Relaxed structures from a DFT study of Ge on Zr's site next to Ti on Zr's site in ZrO2 (P21/c)

They can include metastable forms, forms that only their symmetry keeps from distorting, and reference structures, such as a clean host or a free molecule. Many lattices were held, and may come from another functional. Learned potentials proposed many of the starting structures, and made any amorphous part.

A supercell with the defect (1 Ge, 96 O, 1 Ti and 46 Zr atoms, charge +1, net moment 1 μB), relaxed in HSE06:
144
Lattice="-4.2917 -10.4497 -5.2508 4.2917 -10.4497 5.2508 -11.1685 5.2249 5.2802" pbc="T T T"
Ti -3.233 -10.186 -3.614
O -4.846 -9.135 -2.846
O -4.507 -6.557 -2.471
O -4.507 -11.809 -2.439
O -2.618 -9.576 -1.861
O -2.585 -4.29 -1.854
O -2.613 -14.791 -1.826
O -7.735 -9.509 -1.849
Zr -6.045 -10.679 -1.515
Zr -6.053 -5.427 -1.489
Zr -3.811 -13.293 -1.087
Zr -8.956 -8.058 -1.08
Zr -3.809 -8.055 -1.113
O -2.095 -17.424 -0.783
O -2.091 -12.179 -0.779
O -7.266 -12.137 -0.753
O -12.395 -6.937 -0.755
O -7.259 -6.916 -0.758
O -2.107 -6.926 -0.792
O -0.21 -14.464 -0.118
O -5.375 -14.412 -0.109
O -10.538 -9.166 -0.097
O -5.362 -9.166 -0.15
O -0.239 -9.179 -0.136
O -10.548 -3.958 -0.102
O -5.322 -3.925 -0.132
O -0.204 -3.912 -0.13
O -10.073 -6.492 0.149
O -4.928 -11.72 0.164
O -4.924 -6.481 0.15
O -3.035 -13.977 0.807
O -8.188 -8.756 0.8
O -3.03 -8.75 0.77
O -13.49 -3.598 0.84
O -8.189 -3.524 0.796
O -2.993 -3.461 0.76
Zr -1.385 -18.07 1.144
Zr -1.34 -12.852 1.118
Zr -6.497 -12.84 1.122
Zr -11.64 -7.614 1.124
Zr -6.489 -7.609 1.123
Zr -1.341 -7.604 1.1
Zr -11.67 -2.4 1.122
Zr -6.485 -2.383 1.111
Zr -1.313 -2.33 1.15
Zr -4.251 -15.456 1.536
Zr 0.896 -15.483 1.527
Zr -9.401 -10.233 1.547
Zr -4.24 -10.225 1.535
Zr 0.881 -10.213 1.495
Zr -9.398 -5 1.54
Zr -4.222 -4.972 1.524
Zr 0.906 -4.992 1.528
Zr -4.25 0.224 1.542
O -2.535 -6.118 1.838
O -2.535 -16.595 1.862
O -7.71 -11.376 1.881
O -2.523 -11.356 1.852
O -12.872 -6.078 1.884
O -7.702 -6.14 1.871
O -7.694 -0.901 1.853
O -2.556 -0.915 1.876
O -5.806 -14.341 2.515
O -0.632 -14.325 2.514
O -10.964 -9.114 2.527
O -5.805 -9.115 2.507
O -0.619 -9.106 2.506
O -10.981 -3.882 2.515
O -5.8 -3.88 2.494
O -0.649 -3.88 2.505
O -5.806 1.343 2.52
O -5.361 -17.014 2.759
O -10.52 -11.814 2.782
O -5.367 -11.797 2.784
O -0.179 -11.783 2.762
O -10.534 -6.575 2.773
O -5.362 -6.559 2.789
O -0.204 -6.571 2.754
O -10.529 -1.334 2.765
O -5.36 -1.335 2.762
O -8.615 -14.759 3.409
O -3.469 -14.768 3.422
O -8.635 -9.56 3.444
O 1.734 -9.577 3.39
O -3.46 -9.532 3.412
O -8.641 -4.323 3.427
O -3.453 -4.292 3.394
O -8.634 0.92 3.431
Zr -6.919 -15.905 3.74
Zr -1.767 -10.675 3.742
Zr -1.764 -5.45 3.735
Zr -6.926 -0.212 3.741
Zr -12.079 -10.7 3.751
Zr -6.952 -10.71 3.761
Zr -12.065 -5.463 3.77
Zr -6.934 -5.453 3.752
Zr -12.065 -0.206 3.762
Zr -9.893 -13.385 4.138
Zr 0.541 -13.245 4.144
Zr -4.677 -13.292 4.167
Zr -9.831 -8.078 4.178
Zr -4.682 -8.071 4.167
Zr 0.493 -8.077 4.151
Zr -9.832 -2.826 4.161
Zr -4.671 -2.833 4.157
Zr -9.817 2.414 4.17
O -8.173 -12.223 4.507
O -2.972 -12.151 4.482
O 2.396 -12.04 4.462
O -8.14 -6.932 4.51
O -2.983 -6.916 4.485
O -8.133 -1.702 4.465
O -11.399 -14.872 4.921
O -6.247 -9.196 5.142
O -1.086 -9.181 5.131
O -6.236 -3.958 5.115
O -10.965 -11.84 5.424
O -5.828 -11.741 5.409
O -0.614 -11.716 5.379
O -10.935 -6.509 5.411
O -0.625 -6.508 5.382
O -10.953 -1.251 5.4
O -5.797 -1.263 5.389
O -5.813 -6.516 5.464
O -10.674 3.983 5.692
O -3.9 -8.757 6.04
O 1.249 -8.759 6.028
O -9.08 -3.502 6.045
O -3.906 -3.537 6.036
O -9.069 -8.746 6.073
O -9.07 1.747 6.08
Zr -7.379 -7.625 6.4
Zr -2.206 -7.615 6.361
Zr -7.364 -2.384 6.357
Zr -5.106 -10.228 6.787
Zr -5.123 -4.99 6.798
O -8.573 -11.376 7.125
O -3.442 -6.167 7.133
O -8.55 -6.082 7.145
O -8.556 -0.893 7.107
O -6.695 -3.867 7.716
O -6.65 -9.079 7.765
O -6.382 -6.473 8.204
Ge -7.936 -5.437 8.822
